Relaxed structures from a DFT study of interstitial O near the interface of Al2O3 on cation-terminated In0.5Ga0.5As(001)

They can include metastable forms and reference structures, such as a clean host or a free molecule. Learned potentials proposed many of the starting structures, and made any amorphous part.

A periodic cell (Al116As96Ga56H4In56O197, charge -2), relaxed in HSE06:
525
Lattice="11.849 11.7451 0 -11.849 11.7451 0 0.4268 0.5867 31.418" pbc="T T T"
In -5.337 5.648 0.038
In 0.53 11.791 0.027
Ga -2.763 3.134 0.095
O -3.964 10.583 0.111
O 7.87 10.569 0.128
In -11.347 11.832 0.103
Ga -2.672 14.875 0.066
Ga 2.648 15.046 0.23
Ga 2.665 3.271 0.282
In -0.43 6.656 0.297
In -0.426 18.34 0.287
In 5.786 6.339 0.44
In -5.67 11.821 0.451
In 6.145 11.81 0.455
Ga 3.216 8.966 0.743
Ga 9 9.278 0.848
Ga -8.903 9.168 0.867
Ga -2.865 9.286 0.856
O 4.707 7.932 1.225
As 4.398 16.489 1.53
As -1.587 4.723 1.648
As 4.239 4.652 1.699
As 7.677 13.54 1.661
As -4.163 13.565 1.661
As -1.551 16.446 1.69
As -4.301 7.468 1.768
As 1.525 7.537 1.794
As 1.642 13.43 1.814
As 1.569 19.214 1.833
As -1.291 10.797 1.881
As 4.333 10.81 1.944
As 10.555 10.791 1.904
As -10.175 13.391 1.865
As -4.168 19.229 1.869
As -7.39 10.648 2.009
In 5.756 8.863 2.953
In 0.025 3.218 3.124
In -5.879 14.997 3.083
In 0.067 14.982 3.133
In 5.952 15.004 3.066
Ga 2.965 6.104 3.226
Ga -2.821 12.122 3.229
Ga 3.127 17.836 3.206
Ga -2.935 6.079 3.264
In -5.827 8.978 3.288
In 0.111 9.145 3.289
Ga 8.983 12.067 3.281
Ga -2.88 17.787 3.3
In 0.092 20.856 3.309
Ga -8.819 12.09 3.422
Ga 3.008 12.193 3.395
As 7.531 10.46 4.532
As -4.201 10.547 4.648
As -1.548 1.835 4.72
As -4.312 4.627 4.699
As 1.618 4.621 4.689
As -7.488 7.612 4.746
As -1.529 7.61 4.682
As 4.295 7.609 4.718
As -7.373 13.56 4.741
As -1.524 13.598 4.727
As 4.483 13.592 4.75
As -4.317 16.377 4.716
As 1.711 16.387 4.657
As -1.515 19.337 4.719
As -10.155 10.539 4.804
As 1.706 10.581 4.78
In 0.069 6.141 6.143
In 5.963 6.182 6.127
Ga 8.919 9.13 6.088
In -5.806 12 6.138
In 6.073 11.972 6.078
In 0.127 17.886 6.131
In 0.044 0.319 6.152
Ga -2.92 3.225 6.204
Ga 3.031 3.232 6.174
In -5.849 6.142 6.165
Ga -8.805 9.087 6.248
Ga -2.875 9.083 6.151
Ga 3.038 9.101 6.221
In 0.06 12.063 6.151
Ga -2.916 14.977 6.202
Ga 3.066 14.992 6.192
As 1.672 1.749 7.641
As -1.532 4.699 7.646
As 4.398 4.703 7.635
As -4.257 7.629 7.633
As 1.651 7.613 7.649
As 7.587 7.639 7.6
As -1.523 10.569 7.625
As 4.438 10.587 7.63
As 10.306 10.562 7.604
As 1.68 13.509 7.639
As 7.583 13.462 7.646
As -1.506 16.449 7.627
As -7.412 10.571 7.657
As -4.253 13.472 7.662
As 4.411 16.453 7.672
As 1.67 19.349 7.673
In 0.068 3.218 9.098
Ga -2.883 6.167 9.1
Ga 3.033 6.154 9.095
In -5.844 9.086 9.118
In 0.054 9.09 9.091
In 5.998 9.091 9.089
Ga -8.809 12.032 9.101
Ga -2.876 12.013 9.116
Ga 3.052 12.033 9.089
Ga 8.97 12.015 9.101
In -5.855 14.973 9.088
In 0.073 14.966 9.099
In 6.007 14.956 9.1
Ga -2.882 17.925 9.064
Ga 3.047 17.901 9.129
In 0.041 20.843 9.075
As 1.655 10.563 10.55
As -4.239 16.452 10.547
As -4.243 4.697 10.57
As 1.653 4.709 10.567
As -1.514 7.612 10.59
As 4.417 7.599 10.569
As -4.241 10.542 10.59
As 7.605 10.539 10.575
As -10.204 10.558 10.55
As -7.445 13.509 10.57
As -1.505 13.485 10.586
As 4.406 13.504 10.577
As 10.34 13.481 10.584
As 1.655 16.453 10.578
As 4.423 19.347 10.597
As -1.517 19.357 10.575
Ga -2.862 3.241 12.022
Ga 3.023 3.243 12.003
Ga -2.893 9.054 12.049
Ga 3.003 9.057 11.974
Ga 8.955 9.056 12.036
In -5.811 12.066 12.019
In 6.044 12.057 12.017
Ga -2.868 14.994 12.012
Ga 3.027 14.986 12.009
Ga 2.996 20.809 11.984
In -5.807 6.156 12.078
In 0.086 6.161 12.079
In 6.04 6.163 12.058
In 0.084 12.013 12.065
In 11.93 12.014 12.066
In 0.081 17.912 12.075
As -7.459 10.535 13.368
As 4.397 10.524 13.365
As 1.648 1.825 13.49
As 4.414 4.677 13.485
As -1.535 10.51 13.506
As 10.313 10.507 13.505
As -4.229 13.567 13.491
As 1.65 13.567 13.491
As 7.624 13.558 13.495
As -1.492 16.411 13.546
As 4.414 16.418 13.496
As -1.489 4.663 13.551
As -4.204 7.591 13.592
As 1.663 7.653 13.556
As -4.202 19.337 13.58
As 1.659 19.399 13.558
Ga -8.78 12.035 14.774
Ga 3.073 12.027 14.766
Ga 3.053 6.13 14.943
In -5.87 9.154 14.885
In 5.989 9.151 14.886
Ga -2.866 12.055 14.901
Ga 8.989 12.052 14.907
Ga 3.051 17.878 14.945
In -5.88 14.962 14.994
In 5.975 14.955 14.997
In 0.085 3.236 15.093
Ga -2.831 6.075 15.079
In -0.041 9.012 15.054
In 0.084 14.982 15.087
Ga -2.833 17.824 15.075
In -0.04 20.761 15.056
As -10.258 10.721 16.231
As 1.592 10.718 16.222
As -4.408 10.777 16.311
As 7.454 10.769 16.317
As -7.333 13.246 16.34
As 4.525 13.23 16.332
As 4.509 7.577 16.377
As 4.5 19.33 16.382
As 1.763 4.713 16.499
As -1.478 13.364 16.489
As 10.378 13.36 16.499
As -4.219 16.304 16.532
As 7.638 16.294 16.535
As 1.768 16.452 16.493
As -1.459 7.458 16.677
As -1.453 19.201 16.678
Ga 2.9 9.059 17.397
Ga 2.897 20.814 17.417
Ga -3.097 9.121 17.493
Ga 8.766 9.119 17.506
Ga 3.09 14.658 17.637
Ga -8.769 14.672 17.651
In -5.441 6.456 17.797
In 6.409 6.46 17.814
In 0.42 0.518 18.031
In 0.412 12.263 18.016
Ga -2.982 14.588 18.001
Ga 8.874 14.577 18.018
O 1.535 8 18.141
O 1.541 19.749 18.168
In 0.483 6.198 18.303
In 6.104 12.148 18.284
In -5.759 12.154 18.283
In 0.496 17.944 18.294
O -4.469 8.168 18.389
O 7.389 8.17 18.395
O 1.645 2.127 18.611
O 1.639 13.873 18.585
O 7.87 13.236 18.935
O -3.996 13.253 18.918
O 4.361 15.073 18.95
H -2.214 3.729 19.036
O -7.505 15.093 18.97
H -2.217 15.481 19.019
O -9.012 10.024 19.098
O 2.845 10.013 19.079
O -3.083 10.164 19.115
O 8.781 10.156 19.135
O 3.415 6.043 19.548
O 3.417 17.762 19.517
Al 1.382 8.984 19.573
O 4.365 12.446 19.587
O -7.489 12.456 19.602
Al 1.382 20.727 19.605
O -6.098 10.261 19.677
O 5.758 10.26 19.672
O 0.759 4.624 19.756
Al 4.607 4.848 19.818
Al -4.609 9.3 19.758
O -0.313 9.34 19.83
Al 7.247 9.303 19.763
O 0.769 16.381 19.754
Al 4.616 16.572 19.799
O -5.756 17.59 19.806
O 6.101 17.569 19.786
O -0.181 11.769 19.934
O 11.681 11.77 19.95
O -0.312 21.09 19.858
Al 1.195 2.965 20.096
Al -1.632 10.638 20.122
Al 10.224 10.644 20.145
Al -7.781 10.798 20.149
Al 4.07 10.789 20.133
Al 1.193 14.711 20.07
O -0.052 6.944 20.441
O -0.016 18.713 20.468
Al -7.448 14.001 20.592
Al 4.42 13.98 20.583
Al -3.806 13.225 20.736
O -0.341 2.5 20.831
Al 8.053 13.207 20.76
O -0.353 14.255 20.787
O 2.284 8.311 20.933
O 6.316 13.935 20.9
O -5.545 13.957 20.891
Al 3.148 6.823 21.037
Al 3.149 18.557 20.996
O 2.318 20.064 20.951
O 2.639 2.955 21.121
O -2.253 12.231 21.093
O 9.616 12.229 21.123
O 2.644 14.681 21.087
Al 0.5 5.515 21.236
O -4.62 8.199 21.186
O 7.238 8.215 21.192
Al 0.513 17.266 21.237
Al -0.816 8.326 21.312
Al -0.801 20.088 21.346
Al -5.606 6.696 21.358
Al 6.238 6.725 21.381
O -2.23 9.513 21.384
O -7.051 15.778 21.401
O 4.804 15.753 21.381
O -2.217 21.289 21.432
O -3.242 14.842 21.479
O 8.61 14.827 21.507
Al -0.4 12.606 21.618
Al 11.464 12.588 21.642
O -8.62 10.626 21.799
O 3.216 10.612 21.77
O -4.476 11.928 21.9
O 7.392 11.909 21.921
Al -1.514 15.036 21.919
Al -5.105 15.431 21.9
Al 6.751 15.405 21.92
Al -1.512 3.277 21.951
O 2.149 5.666 21.99
O 4.604 6.968 22.023
O 2.172 17.409 21.987
O 4.601 18.669 21.983
O -0.844 4.902 22.219
O -7.504 12.938 22.17
O 4.353 12.906 22.163
O -0.831 16.653 22.215
O -4.857 17.174 22.335
O 6.981 17.161 22.345
Al 2.164 9.255 22.431
O -10.559 12.677 22.395
O 1.287 12.676 22.353
Al 3.115 15.825 22.436
Al 3.116 4.119 22.471
O -1.913 7.373 22.463
Al -3.315 8.534 22.479
O 0.353 9.033 22.5
O -1.915 19.127 22.462
Al -3.32 20.288 22.501
O 0.391 20.782 22.526
Al 2.206 20.995 22.469
Al -5.824 12.836 22.602
Al 6.029 12.797 22.623
Al -2.849 11.492 22.784
Al 9.026 11.458 22.813
Al -8.937 12.111 22.828
Al 2.898 12.089 22.806
O -0.969 11.434 22.987
O 10.915 11.418 23.014
O -0.797 14.042 23.203
O -0.796 2.319 23.262
O -5.279 14.435 23.343
O 6.572 14.4 23.36
Al -1.511 6.013 23.483
Al -1.497 17.774 23.478
O 1.663 3.76 23.646
O 2.861 8.111 23.614
O -3.272 9.948 23.638
O 1.644 15.488 23.591
O 2.932 19.847 23.628
O 4.202 4.831 23.715
O 8.558 9.933 23.678
O 4.201 16.5 23.688
Al 1.089 2.069 23.801
O -4.208 7.664 23.817
Al -0.046 10.213 23.774
Al 1.091 13.797 23.765
Al 3.838 18.3 23.797
O -4.241 19.395 23.804
Al 0.01 21.958 23.812
Al 3.845 6.629 23.884
O -2.976 12.909 23.921
Al -4.488 5.955 24.022
O 1.784 10.38 23.984
O 8.903 12.873 23.956
Al -4.423 17.683 24
O 1.841 22.073 24.058
O -2.837 5.146 24.225
O -2.807 16.866 24.196
O 2.845 13.036 24.332
O -0.049 6.333 24.444
O -5.632 12.198 24.356
O 6.237 12.156 24.378
O -9.008 13.042 24.36
O -0.039 18.105 24.427
Al -4.477 13.516 24.586
Al 7.392 13.476 24.598
Al 1.226 16.843 24.716
O 5.294 18.541 24.748
Al 1.245 5.106 24.785
Al -1.491 13.403 24.865
Al 10.353 13.429 24.929
O 5.196 6.863 24.951
Al 2.383 9.061 25.032
Al -3.648 8.926 25.075
Al 8.134 8.896 25.106
Al 2.443 20.719 25.092
O 0.286 1.461 25.242
O -0.812 9.537 25.198
O 0.284 13.166 25.189
Al 5.08 16.451 25.245
O 6.848 16.539 25.238
O -4.986 16.562 25.221
O 2.668 17.677 25.234
O -0.77 21.291 25.23
O 2.68 5.945 25.329
Al -6.764 16.514 25.281
O -5.471 9.536 25.366
O -2.338 7.536 25.538
O 6.359 9.488 25.484
O -2.345 19.272 25.519
Al -3.264 4.134 25.724
Al -0.423 7.752 25.68
O -1.554 15.068 25.738
Al -3.245 15.86 25.696
Al -0.409 19.509 25.701
O -1.553 3.369 25.812
Al -5.746 11.219 25.833
Al -6.428 8.155 25.89
Al 6.124 11.194 25.884
Al -8.105 13.247 25.885
Al 3.742 13.236 25.863
O -3.974 14.253 26.045
O 7.9 14.256 26.03
O -7.177 14.814 25.95
O 4.657 14.811 25.956
O 1.258 8.308 26.134
O 3.67 9.029 26.148
Al 5.313 8.187 26.193
O -2.066 12.208 26.216
O 1.287 20.056 26.204
O 3.761 20.502 26.214
O 9.803 12.25 26.302
O 1.062 16.048 26.288
O 1.094 4.317 26.365
O -7.24 11.819 26.513
O 4.646 11.867 26.539
O -3.234 9.68 26.663
O 8.668 9.687 26.656
Al -1.537 10.487 26.671
Al 10.337 10.499 26.682
Al 0.787 1.059 26.848
Al 0.782 12.778 26.803
O 4.553 17.131 26.908
O 4.628 5.328 26.996
O 0.257 11.166 27.017
Al 2.641 16.85 27.006
O -0.667 18.328 27.05
Al -2.439 18.391 27.048
Al -0.376 3.675 27.125
Al 2.698 5.132 27.088
Al -2.422 6.649 27.059
O -0.656 6.578 27.061
O 6.768 7.413 27.114
O -5.266 7.487 27.088
O 2.432 13.239 27.084
O -9.41 13.254 27.122
Al -0.4 15.394 27.074
O 0.304 22.927 27.059
O -4.865 12.036 27.175
O 7.004 12.066 27.206
O -3.01 16.75 27.222
O -3.102 5.056 27.254
Al -3.329 12.965 27.318
Al 8.502 13.046 27.392
Al 2.593 8.185 27.479
Al 2.63 19.839 27.596
Al -6.907 15.384 27.735
Al 4.875 15.437 27.728
O -0.231 13.8 27.834
O -0.256 2.07 27.891
O 4.353 7.676 27.945
O 1.996 6.525 28.021
Al -4.202 8.835 28.014
Al 7.748 8.829 28.007
O 1.95 18.196 27.967
Al 5.821 6.238 28.127
Al 5.609 18.1 28.14
O 3.176 3.809 28.242
O -1.02 9.446 28.185
O 3.123 15.557 28.182
O -0.98 21.206 28.201
O 6.17 9.689 28.326
Al -6.396 12.081 28.344
Al 5.453 12.163 28.342
O -5.781 9.732 28.419
O -2.855 14.331 28.433
O -5.414 16.265 28.422
O 4.188 19.321 28.418
Al 0.321 6.234 28.467
O -2.963 7.465 28.451
O -6.897 13.811 28.451
O 4.95 13.878 28.475
O 8.724 14.445 28.52
O 6.269 16.398 28.479
Al 0.292 17.939 28.45
O -2.893 19.209 28.473
O 1.942 9.558 28.602
Al 0.355 10.43 28.589
Al 0.415 22.15 28.606
O -0.041 4.515 28.708
Al 3.113 13.699 28.729
Al -3.658 15.885 28.708
Al 8.004 15.999 28.729
O -0.059 16.224 28.662
O 2.004 21.269 28.685
O -2.578 11.992 28.779
Al -8.724 13.704 28.763
O 9.276 12.098 28.866
O -8.101 11.89 29.131
O 3.736 11.925 29.095
Al 5.204 8.574 29.22
Al -1.295 13.183 29.172
Al 10.666 13.1 29.264
Al -1.846 8.476 29.449
Al -6.627 8.585 29.425
O -3.414 9.488 29.499
O 8.505 9.518 29.495
Al -1.792 20.218 29.467
O -0.392 7.196 29.691
Al 2.99 10.511 29.701
O -0.076 11.777 29.683
O -0.335 18.946 29.685
O -0.027 23.487 29.733
O -5.644 7.137 29.755
O 5.991 7.076 29.77
Al -8.791 10.473 29.767
Al -3.75 11.149 29.771
Al 8.099 11.162 29.785
O -5.293 12.037 29.822
O 6.533 12.008 29.822
O 1.747 2.114 29.917
O 1.78 13.867 29.906
Al 0.666 3.522 30.037
Al 0.667 15.246 29.999
O 4.117 9.329 30.302
O -3.229 16.364 30.305
O -3.535 4.768 30.449
O -0.942 2.67 30.559
O -7.633 9.388 30.59
O -0.886 14.37 30.555
H -7.696 14.955 30.745
H 4.163 15.036 30.696
O 1.497 16.389 31.031
O 1.512 4.614 31.095
O -1.416 8.811 31.171
O 2.195 10.733 31.228
O -1.345 20.567 31.181
O -9.669 10.777 31.253
